r2SCAN gives Sc₂Ag₃Zn₄ [P3̄m1, No. 164] a mean net atomic charge of Sc from Bader analysis of 1.50 e, a mean net atomic charge of Ag from Bader analysis of -0.63 e and a mean net atomic charge of Zn from Bader analysis of -0.28 e.

r2SCAN predicts that FeNiGe₄ [I4/mcm, No. 140] has a mean net atomic charge of Fe from Bader analysis of 0.10 e, a mean net atomic charge of Ni from Bader analysis of -0.15 e and a mean net atomic charge of Ge from Bader analysis of 0.01 e.

r2SCAN+rVV10 predicts that CuMo6Te6 [C2/m] has a mean net atomic charge of Cu from Bader analysis of 0.28 e, a mean net atomic charge of Mo from Bader analysis of 0.47 e and a mean net atomic charge of Te from Bader analysis of -0.51 e.

r2SCAN+rVV10 gives SrPdBr₅ [C2/c, No. 15] a mean net atomic charge of Sr from Bader analysis of 1.61 e, a mean net atomic charge of Pd from Bader analysis of 0.63 e and a mean net atomic charge of Br from Bader analysis of -0.45 e.